DFT results

Calculations on the reaction SiH2I2 → SiHI2* + H* on clean Cu(111) (0.88 nm² cell) with rev-vdW-DF2//r2SCAN+rVV10 (remark: r2SCAN+rVV10 missed its lab check on barriers) yield a TS energy relative to separated reactants of -0.77 eV.
Calculations on GaN (wurtzite), Sr content 8.33% and Sn content 8.33% of cation sites (stress-free, one quasi-random Ga40Sr4Sn4N48 cell, lowest unconstrained path found for polarization reversal in 48 formula units) with DFT-LDA (remark: not checked against measurements) yield a ferroelectric switching barrier of 92.4 meV per formula unit.
Calculations on a Zn atom (bonded to 5 O; 3.81 Å from the defect) at an O vacancy holding one H (charge +1; as H on metal; the missing O was bonded to 1 Ga and 2 Zn; nearest metals Ga at 1.9 Å, Zn at 2.0 Å, Zn at 2.6 Å, Zn at 2.8 Å and Zn at 2.9 Å) in Ga-Zn-O in the amorphous phase (Ga:Zn at. ratio 1:5) with HSE06 on r2SCAN geometries (remark: such values missed their lab check; a learned potential made the glass; includes a lasting rearrangement of the glass) yield a zinc-67 quadrupolar coupling C_Q of 17.7 MHz.
With HSE06 on r2SCAN geometries, we obtain for an O atom (bonded to 1 In and 2 Ga at 1.83 to 2.13 Å) in am-InGaZnO4 (defect-free, quenched sample 7) (remark: such values missed their lab check; a learned potential made the glass) a ¹⁷O quadrupolar coupling constant C_Q of 5.41 MHz.
Calculations on a Cl atom (in Cl4Mo; bonded to Mo, and to 3 Mo of the surface) of reacted MoCl5 (split into Cl4Mo (on Mo and O) and Cl (on Mo)) on (110) surface of molybdenum with a 2×1 superstructure of oxygen in threefold hollows at half-monolayer coverage (coverage 0.89 per nm²) with RPBE ΔSCF on r2SCAN+rVV10 geometries (remark: not checked against measurements; other products may be lower) yield a Cl 2p3/2 BE shift (after adding the work function of the surface without adsorbates, reference: Cl attached to H in HCl vapor) of -3.39 eV.
With ωB97M-V//ωB97X-D3(BJ), we obtain for the gas-phase ion-pair formation e⁻ + CH2NHMe → CH2=NH⁺ + CH3⁻ + e⁻ (parent molecule: methylaminomethyl radical) (remark: not checked against measurements) a thermodynamic energy threshold E_thr at 0 K of 10.65 eV.
Calculations on an O atom (bonded to 1 Ga and 2 Zn; 3.29 Å from the defect) at an O vacancy holding one H (charge +1; as H on metal; the missing O was bonded to 2 Ga and 1 Zn; nearest metals Ga at 1.9 Å, Ga at 2.0 Å, Ga at 3.2 Å, Ga at 3.3 Å and Zn at 3.5 Å) in amorphous Ga-Zn oxide (Ga:Zn = 5:1) with HSE06 on r2SCAN geometries (remark: such values missed their lab check; a learned potential made the glass; the sign means little, as η is near 1) yield a ¹⁷O quadrupolar coupling constant C_Q of -5.61 MHz.
Calculations on α-quartz SiO2(0001) with 9.7 F per nm² and adsorbed AlCl3 (coverage 0.70 per nm², intact) with RPBE-D3//r2SCAN+rVV10 (remark: not checked against measurements) yield an adsorption energy referenced to half a gas-phase Al2Cl6 molecule of 0.13 eV.
Calculations on the gas-phase dissociative ionization e⁻ + TeH(NHMe) → TeH + NHMe⁺ (rearranged) + 2 e⁻ with ωB97M-V//ωB97X-D3(BJ) (remark: not checked against measurements) yield a thermodynamic energy threshold E_thr at 0 K of 7.78 eV.
Calculations on polar o-ZrO2 with 9.38% of the cations replaced by Pb and 4.69% of the O sites left vacant as compensation (stress-free, one quasi-random Zr29Pb3O61 cell, single domain, axis 1 the long one and 3 along the polarization as counted from fluorite) with DFT (PBEsol) (remark: not checked against measurements) yield a piezoelectric coefficient d33 of -3.4 pm/V, a piezoelectric coefficient d31 of -1.7 pm/V, a piezoelectric coefficient d32 of -8.3 pm/V, a piezoelectric coefficient d15 of -4.7 pm/V, a piezoelectric coefficient d24 of 10.0 pm/V and a piezoelectric strain coefficient d33,f of a laterally clamped film, along c of -6.35 pm/V.
With RPBE//rev-vdW-DF2, we obtain for the reaction CH3CH2CHC* → CH3CHCHC* + H* on Si-terminated CoSi2(111) a transition-state energy relative to the adsorbed reactant of 1.07 eV.
Calculations on C2H6 adsorbed on Ru(10-11) with RPBE//rev-vdW-DF2 (remark: the same calculation in rev-vdW-DF2 missed its lab check) yield an adsorbate binding energy (negative = attractive) of 0.22 eV and a formation energy referenced to gas-phase CH4 and H2 of 1.04 eV.
With RPBE//rev-vdW-DF2, we obtain for the elementary step C2H4_ads → 2 CH2_ads at the Si-terminated tetragonal MoSi2(112) surface a transition-state energy relative to the adsorbed reactant of 1.66 eV and a transition-state energy relative to the gas-phase reactant of 0.95 eV.
With rev-vdW-DF2, we obtain for the band of the W-O stretch of O bonded to W (mixed with the bend of OH bonded to two Hf; one mode per cell) at the reacting site after the step O-H* + WF6 → O-WF5* + HF on hydroxylated m-HfO2(-111) with 2.3 terminal and 2.3 bridging OH groups per nm² (1.3 nm² cell) (remark: not checked against measurements; the product may have lower forms) an infrared intensity per cell for polarization perpendicular to the surface of 0.2 km/mol.
With RPBE on rescaled r2SCAN geometries, we obtain for a freestanding 0.71-nm-thick (110)-oriented thin film of Al (Fm-3m) (5 atomic layers, 300 K, current along [001]) (remark: not checked against measurements) a ballistic conductance per unit width at E − EF = -0.2 eV of 8.93 G₀/nm, a ballistic conductance per unit width at E − EF = -0.1 eV of 8.84 G₀/nm, a ballistic conductance per unit width at E − EF = +0.1 eV of 9.53 G₀/nm and a ballistic conductance per unit width at E − EF = +0.2 eV of 10.1 G₀/nm.
With DFT (PBEsol), we obtain for polar orthorhombic (Pca21) ZrO2 with Si on 6.25% of the cation sites ((001) film at -2% biaxial strain, one quasi-random Zr30Si2O64 cell, single domain, axis 1 the long one and 3 along the polarization as counted from fluorite) (remark: not checked against measurements) a second-order elastic constant C44 of 75 GPa, a second-order elastic constant C55 of 58 GPa and a second-order elastic constant C66 of 107 GPa.